Computed values

Formula & Case & Theory & Remark & Result \\
\hline
a free-standing (112) film of 8 cation layers cut from tetragonal (P42/nmc) ZrO2 & indexed on a 3.6 × 3.6 × 5.2 Å cell, with 3 NH3 taken up on each face per 37 Å² cell & r2SCAN+rVV10 & the same calculation in HSE06 missed its lab check; it may have no barrier to the lower form; some molecules are loosely bound and turn easily; sensitive to the arrangement of H; only metastable; the k-mesh can miss a band edge & ionisation energy (from the bulk band edge, mean of both faces) 5.51 eV \\
freestanding Hf$_{0.5}$Zr$_{0.5}$O$_{2}$ membrane with (101) faces and 5 cation layers, derived from the tetragonal P42/nmc polymorph & indexed on a 3.6 × 3.6 × 5.2 Å cell, Hf and Zr in alternate planes, with 1 NH3 taken up on each face per 45 Å² cell & r2SCAN+rVV10 & the same calculation in HSE06 missed its lab check; it may have no barrier to the lower form; sensitive to the arrangement of H; only metastable; the k-mesh can miss a band edge & ionisation energy (from the bulk band edge, face with the higher vacuum level) 6.30 eV; ionisation energy (from the bulk band edge, face with the lower vacuum level) 6.10 eV \\
antipolar Pbca HfO$_{2}$ (001) slab in vacuum (6 cation layers) & indexed on a 10.0 × 5.2 × 5.0 Å cell, at -3% biaxial strain, bare & r2SCAN+rVV10 & not checked against measurements; the k-mesh can miss a band edge & ionisation energy (mean of both faces) 6.98 eV; electron affinity (mean of both faces) 3.17 eV; calculated band gap (counting any surface states) 3.81 eV \\
3-cation-layer α-Al$_{2}$O$_{3}$(01-12) slab (corundum, R-3c) in vacuum & indexed on a 4.8 × 4.8 × 13.0 Å cell, bare & r2SCAN+rVV10 & not checked against measurements; the k-mesh can miss a band edge & ionisation energy (face with the higher vacuum level) 7.67 eV; ionisation energy (face with the lower vacuum level) 5.79 eV; electron affinity (face with the higher vacuum level) 3.66 eV; electron affinity (face with the lower vacuum level) 1.78 eV; calculated band gap (counting any surface states) 4.01 eV \\
a free-standing (-201) film of 6 cation layers cut from β (C2/m) Ga2O3 & indexed on a 12.2 × 3.0 × 5.8 Å cell, 2×1 cell, with 2 HCl taken up on each face per 45 Å² cell & r2SCAN+rVV10 & the same calculation in HSE06 missed its lab check; sensitive to the arrangement of H; the k-mesh can miss a band edge & ionisation energy (from the bulk band edge, mean of both faces) 8.68 eV \\
a free-standing (0001) film of 4 cation layers cut from wurtzite (P63mc) GaN & 2×2 cell, with 3 × (OH⁻ added on the positive face and H⁺ added on the negative face) per 35 Å² cell & one-shot HSE06 on r2SCAN+rVV10 orbitals and geometries & not checked against measurements; sensitive to the arrangement of H; the k-mesh can miss a band edge & ionisation energy (polarization's positive face) 5.69 eV; ionisation energy (polarization's negative face) 5.00 eV; electron affinity (polarization's positive face) 2.54 eV; electron affinity (polarization's negative face) 1.85 eV; calculated band gap (counting any surface states) 3.15 eV \\